Simulation summary

PBEsol gives tetragonal Pt$_2$CdGa (space group P4/mmm) a compression modulus of 179 GPa.
PET-OMat-S (machine-learned potential) gives trigonal Be$_3$Hg$_5$S$_6$Se$_2$ (space group P3m1) a compression modulus of 54 GPa.
HSE06 gives trigonal Rh$_3$NiGa$_2$ (space group P$\bar{3}$m1) a compression modulus of 209 GPa.
PET-MAD-S 1.6 (machine-learned potential) gives Nb4RuAlN2 (space group P-6m2) a compression modulus of 204 GPa.
PET-OMat-S (machine-learned potential) predicts that trigonal Mg$_2$CdP$_2$ (space group P3m1) has a compression modulus of 63 GPa.
PET-MAD-S 1.6 (machine-learned potential) gives Ta3NbAs2P2 (space group Cm) a compression modulus of 164 GPa.
PET-OMat-S (machine-learned potential) predicts that rhombohedral KAlSbH (space group R3m) has a compression modulus of 24 GPa.
PBEsol predicts that triclinic BaHfSe$_3$ (space group P$\bar{1}$) has a compression modulus of 36 GPa.
PBEsol predicts that tetragonal HfMnAu$_4$ (space group P4/mmm) has a compression modulus of 160 GPa.
HISS predicts that orthorhombic GaBiO$_4$ (space group Cmmm) has a compression modulus of 213 GPa.
PBEsol predicts that tetragonal PdZnAgCu (space group P4mm) has a compression modulus of 144 GPa.
PBEsol gives trigonal WGaBiO6 (space group P312, trigonal) a compression modulus of 144 GPa.
BEEF-vdW gives rhombohedral Ba$_2$AuAs (space group R$\bar{3}$m) a compression modulus of 22 GPa.
PBEsol+D3 gives tetragonal Sr$_2$SiO$_4$ (space group I4/mmm) a compression modulus of 152 GPa.
PBEsol predicts that SrPtO3 (space group P6322) has a compression modulus of 98 GPa.
Stillinger-Weber (force field) predicts that tetragonal Cd$_5$SeTe$_4$ (space group I$\bar{4}$m2) has a compression modulus of 45 GPa.
PET-OMat-S (machine-learned potential) gives monoclinic WNiPt$_3$ (space group Cm) a compression modulus of 255 GPa.
PBEsol gives hexagonal BaNi$_3$Ga$_2$ (space group P6/mmm) a compression modulus of 104 GPa.
PET-OMat-S (machine-learned potential) predicts that tetragonal TaNbRu$_4$Rh$_2$ (space group P4/mmm) has a compression modulus of 251 GPa.
PET-OMat-S (machine-learned potential) predicts that tetragonal NaBaSb (space group P4/nmm) has a compression modulus of 25 GPa.
rVV10 gives monoclinic BiInSb$_2$Te$_6$ (space group Cm) a compression modulus of 34 GPa.
MACE-MPA-0 (machine-learned potential) gives cubic MnPd$_7$ (space group Fm$\bar{3}$m) (remark: not the ground state) a compression modulus of 143 GPa.
PBEsol gives orthorhombic InGa$_2$Al$_2$As$_5$ (space group Imm2) a compression modulus of 67 GPa.
PBEsol gives triclinic Na$_2$HgSnSe$_3$S (space group P1) a compression modulus of 25 GPa.
PBEsol gives orthorhombic NbWSiP (space group Imm2) a compression modulus of 215 GPa.
r2SCAN predicts that B1 BaTe has a compression modulus of 31 GPa. Experimentally, it has a bulk modulus of 34.1 GPa (298 K, isothermal).
PET-OMat-S (machine-learned potential) predicts that cubic Be$_4$Se$_3$O (space group P$\bar{4}$3m) has a compression modulus of 95 GPa.
BEEF-vdW gives cubic CaHfIrAl (space group F$\bar{4}$3m) a compression modulus of 121 GPa.
EAM (force field) gives rhombohedral CuPd$_3$Ni$_4$ (space group R$\bar{3}$m) a compression modulus of 140 GPa.
PBEsol gives tetragonal AuAgCu$_2$ (space group I4/mmm) a compression modulus of 155 GPa.
PBEsol gives hexagonal TaAs$_2$ (space group P6$_4$22) a compression modulus of 160 GPa.
PBEsol gives monoclinic Na$_2$Pb$_2$Se$_3$ (space group C2/m) a compression modulus of 24 GPa.